Simulation summary

[r2SCAN meta-GGA] tetragonal KMg4Sb3 (#123): a-axis lattice constant = 4.698 Å, unit cell dimension c = 11.13 Å
[r2SCAN meta-GGA] cubic Rb2AgCoCl6 (#225): a-axis lattice constant = 9.898 Å
[MACE-MPA-0 (machine-learned potential)] monoclinic Y6As5Bi (#12): Hill shear modulus = 45.50 GPa, modulus of elasticity (Hill average) = 112.4 GPa, Hill-averaged Poisson ratio = 0.235, polycrystalline longitudinal elastic wave velocity vl = 4.703 km s⁻¹, aggregate shear-wave velocity VS = 2.766 km s⁻¹, θD from elastic constants = 308.1 K
[HSE06 hybrid DFT] triclinic K4ThSe4 (#2): atomic volume = 37.4 Å³/atom
[r2SCAN+rVV10] A15 Ta3Au (Pm-3n), Zn substituting for Au, 1 in 8: ΔE_sub = 0.11 eV
[PET-OMat-S (machine-learned potential)] orthorhombic WSeTe (#59), isolated sheet, 1 layer (remark: doubtful: it includes the strain energy of another functional's geometry): formation energy per atom = -0.30 eV/atom
[rSCAN] tetragonal MoRh2Al (#123), neutral O(i), 32-atom cell: electronic density of states near the Fermi level (within about 0.4 eV) = 0.434 states/eV per atom
[r2SCAN+SOC] hexagonal CaLaPt4In2 (#187): electronic density of states near the Fermi level (within about 0.2 eV) = 0.405 states/eV per atom
[r2SCAN meta-GGA] CoSb2O3Br2, Cl(O) (site 2 of 2) in a sheet, 1 in 12 (remark: not the ground state; doubtful): WF = 3.96 eV
[rVV10] triclinic TeSeF (#2), isolated sheet, 1 layer: calculated bandgap energy = 0.00 eV
[HSE06 hybrid DFT] orthorhombic SrLaAgSTe2 (#63): calculated minimum direct energy gap = 1.984 eV
[vdW-DF3-opt1] La6PtZn5 (Cmmm) (remark: doubtful: it includes the strain energy of another functional's geometry): formation energy per atom = -0.44 eV/atom
[HSE06 hybrid DFT] La2TiIr4Ge3 (P-4m2), neutral Ir interstitial, 30-atom cell, from the pure elements (remark: doubtful: it includes the strain energy of another functional's geometry): energy of formation = 1.95 eV
[DFT-LDA] tetragonal Mg2Au3Bi (#123), (110) surface plane, 9.4 Å film: WF = 4.40 eV
[r2SCAN meta-GGA] orthorhombic Ru5Si3 (#55), Co(Ru) (next to 7 Ru and 6 Si), 1 in 20: a-axis lattice constant = 5.266 Å, b-axis lattice constant = 9.778 Å, unit cell dimension c = 3.977 Å, avg. dopant–NN distance (13 neighbors) = 2.643 Å, relative variation of the volume per atom = -0.462 %
[r2SCAN meta-GGA] rhombohedral TiBiAl2O6 (#146), neutral V(Ti), 40-atom cell, from the pure elements (remark: doubtful: the run may have ended in a false, metastable or unconverged electronic or spin state): energy of formation = 2.20 eV
[optB88-vdW] Ag9Zn2Al (P4/mmm): electronic density of states near the Fermi level (within about 0.4 eV) = 0.288 states/eV per atom
[r2SCAN+SOC] orthorhombic HfCoSi (#62), Al(Co), 25% Al: electronic density of states near the Fermi level (within about 0.4 eV) = 0.502 states/eV per atom
[GLLB-SC] monoclinic SrMg5Se5S (#8): me* = 0.21 m_0
[DFT (PBEsol)] rhombohedral Co4Ni2Al9 (#146): formation energy per atom = -0.52 eV/atom
[DFT (PBEsol)] RhNi3Si2 (Pmc21), (010) surface, 13.8 Å film: WF = 4.72 eV
[HISS+SOC] orthorhombic HfSn2GeO8 (#65), (010) surface plane, 10.0 Å film: calculated bandgap energy = 4.02 eV
[DFT-LDA] Cd3HgTe4 (I-42m), Se substituting for Te, 1 in 16 (remark: doubtful: it includes the strain energy of another functional's geometry): ΔE_sub = -0.36 eV
[BEEF-vdW] orthorhombic BaCu2Te2 (#62), (010) surface plane, 4.4 Å film: calculated minimum direct energy gap = 1.149 eV
[r2SCAN+rVV10] tetragonal La2NiAl4Ge2 (#139), (100) surface plane, 8.5 Å film: electronic density of states near the Fermi level (within about 0.2 eV) = 0.471 states/eV per atom
[r2SCAN meta-GGA] monoclinic Zr2TiRuN4 (#11), (100) surface plane, 10.2 Å film: WF = 4.24 eV
[r2SCAN meta-GGA] trigonal RbCrSe2 (#164), (11-20) surface plane, 5.7 Å film: ionization energy = 3.60 eV
[PET-OMAD-S (machine-learned potential)] Ti2PdIn (P4/mmm), neutral C interstitial, 32-atom cell, from the pure elements: energy of formation = -1.11 eV
[r2SCAN meta-GGA] tetragonal Sr2ScO3F (#129), (100) surface plane, 4.0 Å film: ionization energy = 4.79 eV
[r2SCAN+D3(BJ)] cubic CaInF6 (#225), (001) surface plane, 4.3 Å film: electronic density of states near the Fermi level (within about 0.2 eV) = 2.562 states/eV per atom
[DFT-LDA] triclinic Na2TiNi2S4 (#2): electronic density of states near the Fermi level (within about 0.4 eV) = 0.618 states/eV per atom
[mBEEF] tetragonal MgGa2SnAs4 (#121), Al(Ga), 1 in 8 (remark: doubtful: it includes the strain energy of another functional's geometry): ΔE_sub = -0.50 eV